Calculations on the (100) facet of WCoPt2 (I4/mmm) (t_film = 3.8 Å) with r2SCAN yield a surface energy per unit area of 2.30 J/m2.